We ran r2SCAN meta-GGA on Y2PtCu3Ge4 (P-4m2) and found that its Vzz(Pt) is -6.37 ×10²¹ V/m² and its ηQ(Pt) is 0.00.
When PtVTe2 (P2_1/c) is calculated with r2SCAN+rVV10, the Vzz(Pt) is 13.7 ×10²¹ V/m², the ηQ(Pt) is 0.37 and the Vzz(V) is 1.82 ×10²¹ V/m².
When ScPtAu2 (I4/mmm) is calculated with r2SCAN meta-GGA, the Vzz(Pt) is -23.3 ×10²¹ V/m² and the ηQ(Pt) is 0.00.
We ran r2SCAN+rVV10 on Na3IrCl7 (Cm) and found that its Vzz(Ir) is -32.0 ×10²¹ V/m², its ηQ(Ir) is 0.02, its magnitude of CQ(Ir) is 632 MHz and its position of the highest-frequency peak in the iridium NQR spectrum is 316 MHz.
When NbNi2Ir (Cmcm) is calculated with r2SCAN meta-GGA, the Vzz(Ir) is 12.7 ×10²¹ V/m², the ηQ(Ir) is 0.71, the magnitude of CQ(Ir) is 250 MHz and the position of the highest-frequency peak in the iridium NQR spectrum is 135 MHz.
We ran r2SCAN meta-GGA on Y4C2P (Cmcm) and found that its Vzz(C) is 0.36 ×10²¹ V/m² and its Vzz(P) is -3.35 ×10²¹ V/m².
We ran r2SCAN meta-GGA on Sr3AuZn3 (C2/m) and found that its Vzz(Au) is 23.8 ×10²¹ V/m², its ηQ(Au) is 0.15, its magnitude of CQ(Au) is 315 MHz and its position of the highest-frequency peak in the gold NQR spectrum is 158 MHz.
We ran r2SCAN meta-GGA on PtAgAu (P3m1) and found that its Vzz(Pt) is -2.60 ×10²¹ V/m², its ηQ(Pt) is 0.00, its Vzz(Au) is 1.26 ×10²¹ V/m² and its ηQ(Au) is 0.00.